FeTiO3 (P-1), start: r²SCAN+U
functional: G0W0 from r2SCAN+U
QP energy gap Eg (G0W0, r2SCAN+U starting point): 1.80 eV
minimum spin-conserving direct band gap (G0W0 on r2SCAN+U): 1.86 eV
spin splitting of the conduction band minimum from G0W0 on top of r2SCAN+U: 0.00 eV
spin splitting ΔE_VBM (G₀W₀/r²SCAN+U): 0.00 eV

orthorhombic Li3CrO4 (Pmn2_1, no. 31), start: r²SCAN+U
functional: G0W0 from r2SCAN+U
QP energy gap Eg (G0W0, r2SCAN+U starting point): 2.66 eV
minimum spin-conserving direct band gap (G0W0 on r2SCAN+U): 2.78 eV
spin splitting of the conduction band minimum from G0W0 on top of r2SCAN+U: 0.75 eV
spin splitting ΔE_VBM (G₀W₀/r²SCAN+U): 2.74 eV